Simulation summary

Crystal, Functional, Remark, Result
In0.875Al0.125As0.125P0.875/In0.5625Al0.0625Ga0.375As0.5625P0.4375 grown on InP(001), HSE06 with spin–orbit coupling, -, conduction band step from In0.875Al0.125As0.125P0.875 to In0.5625Al0.0625Ga0.375As0.5625P0.4375 -0.164 eV; valence band step from In0.5625Al0.0625Ga0.375As0.5625P0.4375 to In0.875Al0.125As0.125P0.875 -0.260 eV; calculated band gap E_g of In0.875Al0.125As0.125P0.875 1.460 eV; calculated band gap E_g of In0.5625Al0.0625Ga0.375As0.5625P0.4375 1.036 eV
Cu2O(110)/RbPrSe2(10-14) heterojunction, r²SCAN+rVV10 with HSE06 band edges, 4f levels left out, valence band step from RbPrSe2 to Cu2O 0.23 eV; conduction band step from RbPrSe2 to Cu2O -0.33 eV